Calculated properties

monoclinic silver carbonate (Ag2CO3) in P2_1/m, no. 11, at p = 2.5 GPa
functional: MACE-MPA-0 (machine-learned potential)
frequency of the lowest Γ-point optical mode (negative values denote imaginary frequencies): 21.96 1/cm